{"formula": "MnNi2GeO6", "sg": "R3", "xc": "r2SCAN+U", "density [g/cm³]": 6.01, "energy above competing phases [meV/atom]": 79}
{"formula": "LiB5O2N4", "sg": "P-4m2", "xc": "r2SCAN", "density [g/cm³]": 3.29, "energy above competing phases [meV/atom]": 98, "cohesive energy [eV/atom]": 6.46}
{"formula": "BeOsKH7", "sg": "P321", "case": "NSP calculation", "xc": "r2SCAN", "density [g/cm³]": 3.85, "cohesive energy [eV/atom]": 3.10}
{"formula": "Ti4La5N10", "sg": "I4/mmm", "xc": "r2SCAN", "density [g/cm³]": 6.16, "energy above competing phases [meV/atom]": -31, "cohesive energy [eV/atom]": 6.25, "states at Fermi level [per eV per atom]": 0.18}
{"formula": "Ba5CAs2", "sg": "P2_1", "xc": "r2SCAN", "density [g/cm³]": 4.58, "energy above competing phases [meV/atom]": 41, "cohesive energy [eV/atom]": 3.78}
{"formula": "Al2Mg2O5", "sg": "Cmcm", "xc": "r2SCAN", "density [g/cm³]": 3.60, "energy above competing phases [meV/atom]": 37, "cohesive energy [eV/atom]": 5.91}
{"formula": "VNa7O6", "sg": "P4_2/nnm", "xc": "r2SCAN", "density [g/cm³]": 2.34, "energy above competing phases [meV/atom]": 98, "cohesive energy [eV/atom]": 3.92}
{"formula": "GaSnO2", "sg": "P21/c", "xc": "r2SCAN+rVV10", "density [g/cm³]": 6.24, "energy above competing phases [meV/atom]": 55, "cohesive energy [eV/atom]": 4.70, "states at Fermi level [per eV per atom]": 0.06}
{"formula": "ZrCrSe3F", "sg": "C2/m", "xc": "r2SCAN+rVV10", "density [g/cm³]": 5.24, "energy above competing phases [meV/atom]": 55, "cohesive energy [eV/atom]": 4.85, "states at Fermi level [per eV per atom]": 0.12}
{"formula": "InRuO3", "sg": "P-1", "case": "no spin", "xc": "r2SCAN", "density [g/cm³]": 7.49, "cohesive energy [eV/atom]": 4.71}
{"formula": "NiMnSc6", "sg": "Amm2", "xc": "r2SCAN", "density [g/cm³]": 3.76, "energy above competing phases [meV/atom]": 27, "cohesive energy [eV/atom]": 4.13, "states at Fermi level [per eV per atom]": 1.00}
{"formula": "SbAs3", "sg": "C2/m", "xc": "r2SCAN+rVV10", "density [g/cm³]": 5.65, "cohesive energy [eV/atom]": 2.96, "states at Fermi level [per eV per atom]": 0.063}
{"formula": "Au2SbSe3", "sg": "C2/m", "xc": "r2SCAN+rVV10", "density [g/cm³]": 8.30, "energy above competing phases [meV/atom]": 60, "cohesive energy [eV/atom]": 3.19}
{"formula": "BaLa3As3S", "sg": "Pmmn", "xc": "r2SCAN", "density [g/cm³]": 5.51, "energy above competing phases [meV/atom]": 11, "cohesive energy [eV/atom]": 5.15}
{"formula": "NaSrCd2GeBi", "sg": "P2_1/m", "xc": "r2SCAN", "density [g/cm³]": 6.24, "energy above competing phases [meV/atom]": 45, "cohesive energy [eV/atom]": 2.31, "states at Fermi level [per eV per atom]": 0.01}
{"formula": "RhMnSi", "sg": "Pnma", "xc": "r2SCAN", "density [g/cm³]": 7.40, "energy above competing phases [meV/atom]": -86, "cohesive energy [eV/atom]": 5.17, "states at Fermi level [per eV per atom]": 0.27}
{"formula": "MnAs2O4", "sg": "P4_2/mbc", "xc": "r2SCAN", "density [g/cm³]": 4.24, "energy above competing phases [meV/atom]": 21, "cohesive energy [eV/atom]": 4.38}
{"formula": "CrTe", "sg": "P4/nmm", "xc": "r2SCAN+rVV10", "density [g/cm³]": 5.74, "energy above competing phases [meV/atom]": 238, "cohesive energy [eV/atom]": 3.26, "states at Fermi level [per eV per atom]": 0.60}
{"formula": "InCr2Si", "sg": "P-1", "xc": "r2SCAN", "density [g/cm³]": 6.37, "energy above competing phases [meV/atom]": 50, "cohesive energy [eV/atom]": 3.61, "states at Fermi level [per eV per atom]": 0.45}
{"formula": "Sn5MgN4", "sg": "P-3m1", "xc": "r2SCAN+rVV10", "density [g/cm³]": 6.97, "energy above competing phases [meV/atom]": 85, "cohesive energy [eV/atom]": 3.98, "states at Fermi level [per eV per atom]": 0.24}
{"formula": "Zn3P2O8", "sg": "P-1", "xc": "r2SCAN", "density [g/cm³]": 4.41, "energy above competing phases [meV/atom]": 14, "cohesive energy [eV/atom]": 4.73, "experiment": "Zn3P2O8 (monoclinic): density 4 g/cm³ (288 K)"}
{"formula": "TiSn2As4", "sg": "I4/mmm", "xc": "r2SCAN+rVV10", "density [g/cm³]": 6.17, "energy above competing phases [meV/atom]": 285, "cohesive energy [eV/atom]": 3.52, "states at Fermi level [per eV per atom]": 0.49}
{"formula": "NbNSe", "sg": "R-3m", "xc": "r2SCAN+rVV10", "density [g/cm³]": 6.21, "energy above competing phases [meV/atom]": -59, "cohesive energy [eV/atom]": 5.85}
{"formula": "Zr2YTe3", "sg": "P6_3/mmc", "xc": "r2SCAN+rVV10", "density [g/cm³]": 7.08, "energy above competing phases [meV/atom]": 77, "cohesive energy [eV/atom]": 5.16, "states at Fermi level [per eV per atom]": 0.30}